1. InGaZnO4 quenched into the amorphous state at 3 K ps⁻¹, Ga atom (neighbours O at 1.82, 1.87 and 1.88 Å; H at 1.53 Å; nearest metal Ga at 3.02 Å; 1.53 Å from the defect) at an O vacancy holding one H (charge -1; as H on metal; the missing O was bonded to 1 In and 2 Ga; nearest metals Ga at 1.6 Å, In at 1.6 Å, Ga at 2.2 Å, In at 3.1 Å and Ga at 3.6 Å): r²SCAN ΔSCF (remark: not checked against measurements; a learned potential made the glass; metals trap two of the electrons, and in HSE06 such forms are almost never as stable as charge +1; without the cell's charged background, about 0.2 eV higher per unit of positive charge) Ga 2p chemical shift in binding energy, referenced to the average of all Ga sites in the defect-free film -0.63 eV
2. zinc blende GaAs, point defect B_{Ga}, charge 0, atom: Ga with 4 As at 2.45 to 2.49 Å, 3.9 Å from the defect: HSE06 ΔSCF on r²SCAN geometries (remark: such values missed their lab check, which had only other elements; one k-point can split like atoms by about 0.3 eV) ΔE_B(Ga 2p) relative to the perfect crystal 0.01 eV
3. β-Ga2O3 (C2/m, No. 12), point defect As_{Ga}, charge +2, on the Ga site with 4 O at 1.84 to 1.87 Å, atom: Ga with 4 O at 1.82 to 1.93 Å, 3.1 Å from the defect: r²SCAN ΔSCF (remark: such values missed their lab check, which had only other elements) Ga 2p BE shift referenced to the same crystallographic site in the pristine host 1.01 eV, Ga 2p binding energy minus its site-averaged value in the defect-free lattice 1.06 eV, Ga 2p BE shift due to initial-state effects, relative to the same lattice site in the pristine bulk 1.02 eV, core-hole screening component of the gallium 2p XPS chemical shift vs. the same crystallographic site in the defect-free crystal -0.01 eV